r2SCAN run on amorphous InGaZnO4 of low density (4.75 g/cm³), O atom (neighbours Ga at 1.91 Å (which has 3 O), Zn at 2.09 Å (3 O), In at 2.17 Å (5 O), In at 2.44 Å (6 O); 2.62 Å from the defect) at an O vacancy holding one H (charge 0; as H on metal; the missing O was bonded to 2 Ga and 1 Zn; nearest metals Zn at 1.7 Å, Ga at 1.7 Å, Ga at 2.7 Å, Ga at 3.6 Å and In at 3.8 Å) (remark: not checked against measurements; a learned potential made the glass; it may ionize in a larger cell; this form is never the stable one in HSE06) finished: Fermi contact coupling A_iso of ¹⁷O = -87.0 MHz, smallest-magnitude principal value of the ¹⁷O hyperfine tensor = -75.0 MHz, principal ¹⁷O HFCC (middle in magnitude) = -76.0 MHz, ¹⁷O hyperfine principal value (largest in magnitude) = -110 MHz